TiBr2I in Cmcm by LDA (remark: doubtful: it includes the strain energy of another functional's geometry) => E_f -1.7 eV atom⁻¹
Pd₂AuBi₄ in R3̄m, no. 166 by r²SCAN+SOC (remark: doubtful: it includes the strain energy of another functional's geometry) => E_f -0.1 eV atom⁻¹
Y₃C₂ in R3̄m, no. 166 by LDA (remark: doubtful: it includes the strain energy of another functional's geometry) => E_f -0.3 eV atom⁻¹
PtCu₃Zn in C2/m, no. 12 by HSE06 (remark: doubtful: it includes the strain energy of another functional's geometry) => E_f -0.2 eV atom⁻¹
ScZr₈ in I4/mmm, no. 139 by MACE-MPA-0 (machine-learned potential) => E_f 0.0 eV atom⁻¹
HfZr₂Fe₂Co₇ in C2, no. 5 by r2SCAN => E_f -0.2 eV atom⁻¹
La₈Al₂Sb₂SeS₃ in C2/m, no. 12 by PBEsol => E_f -1.4 eV atom⁻¹
Sc₄Nb₄BiAs₃ in Amm2, no. 38 by r²SCAN-L (remark: doubtful: it includes the strain energy of another functional's geometry) => E_f -0.7 eV atom⁻¹
BaSrGe₂ in Pmc2₁, no. 26 by HSE06 (remark: doubtful: it includes the strain energy of another functional's geometry) => E_f -0.6 eV atom⁻¹
BaMgAsH in P3m1 by HSE06 => E_f -0.9 eV atom⁻¹
Sn₃Pt₂S₁₀ in C2/m, no. 12 by SevenNet-0+D3(BJ) (machine-learned potential) => E_f -0.5 eV atom⁻¹
CdHg₃S₂Se₂ in Amm2, no. 38 by HSE06 => E_f -0.4 eV atom⁻¹